r2SCAN run on tetragonal In6PdSr (space group No. 123) finished: total magnetic moment per atom = 0.00 μB/atom